Simulation summary

formula  symmetry  theory  result
BrH2N3Sr6  P-3m1  r²SCAN  nearest neighbours (Sr–N) 2.60 Å; nearest neighbours (Sr–H) 2.85 Å; nearest neighbours (Sr–Br) 3.24 Å
INa3O6Rb2  C2/m  r²SCAN  nearest neighbours (I–O) 1.88 Å; nearest neighbours (Na–O) 2.36 Å; nearest neighbours (Rb–O) 2.71 Å
InLa2Pd4Sb3  P-4m2  r²SCAN  nearest neighbours (Pd–Sb) 2.60 Å; nearest neighbours (Pd–In) 2.70 Å; nearest neighbours (La–Sb) 3.42 Å
Au3CaY2  P4/mmm  r²SCAN  nearest neighbours (Y–Au) 3.02 Å; nearest neighbours (Ca–Au) 3.21 Å
B6TaV2  P6/mmm  r²SCAN  nearest neighbours (B–B) 1.70 Å; nearest neighbours (V–B) 2.34 Å; nearest neighbours (Ta–B) 2.36 Å
As2Cs2F10O  P2_1/m  r²SCAN  nearest neighbours (As–F) 1.74 Å; nearest neighbours (As–O) 1.77 Å; nearest neighbours (Cs–F) 3.12 Å
Cu2GaYZn  Imm2  r²SCAN  nearest neighbours (Cu–Ga) 2.36 Å; nearest neighbours (Cu–Zn) 2.41 Å; nearest neighbours (Y–Cu) 3.07 Å
CaCu2P2Sr  P-3m1  r²SCAN  nearest neighbours (Cu–P) 2.34 Å; nearest neighbours (Ca–Cu) 3.04 Å; nearest neighbours (Sr–P) 3.18 Å
AgAuNSr4  Cmcm  r²SCAN  nearest neighbours (Sr–N) 2.57 Å; nearest neighbours (Sr–Ag) 3.19 Å; nearest neighbours (Sr–Au) 3.21 Å
B2K2MoO6  P-1  r²SCAN+U  nearest neighbours (B–O) 1.37 Å; nearest neighbours (Mo–O) 2.01 Å; nearest neighbours (K–O) 2.72 Å
Cl5HRu  C2/c  r²SCAN+rVV10  nearest neighbours (H–Cl) 1.55 Å; nearest neighbours (Ru–Cl) 2.25 Å
Rh9TiW2  P4/mmm  r²SCAN  nearest neighbours (W–Rh) 2.65 Å; nearest neighbours (Rh–Rh) 2.69 Å; nearest neighbours (Ti–Rh) 2.71 Å
InIrSr4  C2/c  r²SCAN  nearest neighbours (Sr–Ir) 3.03 Å; nearest neighbours (Sr–In) 3.49 Å
TlUO3  Pm-3m  r²SCAN+U  nearest neighbours (U–O) 2.17 Å; nearest neighbours (Tl–O) 3.06 Å
Fe6GaGe  P4/mmm  r²SCAN  nearest neighbours (Fe–Fe) 2.58 Å; nearest neighbours (Fe–Ga) 2.58 Å; nearest neighbours (Fe–Ge) 2.58 Å
TaZr3  Pmmn  r²SCAN  nearest neighbours (Zr–Zr) 2.98 Å; nearest neighbours (Zr–Ta) 3.00 Å